{"formula": "AgSO4", "sg": "C2/c", "xc": "DFT-r2SCAN", "crystallographic density D_x [g/cm³]": 4.18, "formation energy with respect to competing phases [meV atom⁻¹]": 44, "cohesive energy (E_coh) [eV atom⁻¹]": 3.83}
{"formula": "SrPbSb2", "sg": "P4/mmm", "xc": "optB86b-vdW", "crystallographic density D_x [g/cm³]": 7.50, "formation energy with respect to competing phases [meV atom⁻¹]": 62, "density of states at the Fermi level [per eV per atom]": 0.55}
{"formula": "LuCuSi", "sg": "P63/mmc", "xc": "DFT-r2SCAN", "crystallographic density D_x [g/cm³]": 8.50, "formation energy with respect to competing phases [meV atom⁻¹]": -44, "cohesive energy (E_coh) [eV atom⁻¹]": 4.98, "density of states at the Fermi level [per eV per atom]": 0.34}
{"formula": "α-HfNBr", "xc": "r2SCAN+rVV10", "crystallographic density D_x [g/cm³]": 7.18, "formation energy with respect to competing phases [meV atom⁻¹]": 22, "cohesive energy (E_coh) [eV atom⁻¹]": 6.25}
{"formula": "ThSe2", "sg": "Pnma", "observed": "density 8.5 g/cm³ (PbCl2 type, X-ray density, X-ray diffraction)", "xc": "DFT-PBE", "crystallographic density D_x [g/cm³]": 8.37, "formation energy with respect to competing phases [meV atom⁻¹]": 14, "cohesive energy (E_coh) [eV atom⁻¹]": 5.58}
{"formula": "Mn2Ti Laves phase", "case": "spin-unpolarized", "xc": "DFT-r2SCAN", "crystallographic density D_x [g/cm³]": 7.06, "cohesive energy (E_coh) [eV atom⁻¹]": 3.70, "density of states at the Fermi level [per eV per atom]": 1.199}
{"formula": "CuHgSeCl", "sg": "Pbam", "observed": "CuHgSeCl (orthorhombic): density 6.67 g/cm³ (X-ray density from lattice parameters, X-ray diffraction)", "xc": "r2SCAN+rVV10", "crystallographic density D_x [g/cm³]": 6.78, "formation energy with respect to competing phases [meV atom⁻¹]": 16, "cohesive energy (E_coh) [eV atom⁻¹]": 2.69}
{"formula": "ScKO2", "sg": "I-42d", "observed": "ScKO2 (α-NaFeO2 type, R-3m): density 3.46 g/cm³ (powder)", "xc": "DFT-r2SCAN", "crystallographic density D_x [g/cm³]": 2.73, "formation energy with respect to competing phases [meV atom⁻¹]": 100, "cohesive energy (E_coh) [eV atom⁻¹]": 5.56}
{"formula": "PbSb2Te4", "sg": "R-3m", "xc": "DFT-r2SCAN", "crystallographic density D_x [g/cm³]": 6.63, "formation energy with respect to competing phases [meV atom⁻¹]": 7, "cohesive energy (E_coh) [eV atom⁻¹]": 2.65}
{"formula": "ScSbO4", "sg": "Cmmm", "xc": "DFT-r2SCAN", "crystallographic density D_x [g/cm³]": 5.38, "cohesive energy (E_coh) [eV atom⁻¹]": 5.54}
{"formula": "AuSeBr", "sg": "P21/c", "xc": "r2SCAN+D4", "crystallographic density D_x [g/cm³]": 6.91, "formation energy with respect to competing phases [meV atom⁻¹]": 28}
{"formula": "FeMnTi", "sg": "Cmcm", "case": "spin-unpolarized", "xc": "DFT-r2SCAN", "crystallographic density D_x [g/cm³]": 7.23, "cohesive energy (E_coh) [eV atom⁻¹]": 4.13, "density of states at the Fermi level [per eV per atom]": 1.452}
{"formula": "Fe5Si3O12", "sg": "R-3c", "xc": "r2SCAN+U", "crystallographic density D_x [g/cm³]": 4.55, "formation energy with respect to competing phases [meV atom⁻¹]": 42}
{"formula": "KPd3Te3", "sg": "Immm", "xc": "r2SCAN+rVV10", "crystallographic density D_x [g/cm³]": 6.63, "cohesive energy (E_coh) [eV atom⁻¹]": 3.54, "density of states at the Fermi level [per eV per atom]": 0.688}
{"formula": "KSbF4", "sg": "P4/nmm", "xc": "r2SCAN+rVV10", "crystallographic density D_x [g/cm³]": 3.72, "formation energy with respect to competing phases [meV atom⁻¹]": 304, "cohesive energy (E_coh) [eV atom⁻¹]": 3.68}
{"formula": "NiOBr", "sg": "Pmmn", "xc": "r2SCAN+rVV10", "crystallographic density D_x [g/cm³]": 5.36, "formation energy with respect to competing phases [meV atom⁻¹]": 93, "cohesive energy (E_coh) [eV atom⁻¹]": 3.84, "density of states at the Fermi level [per eV per atom]": 0.29}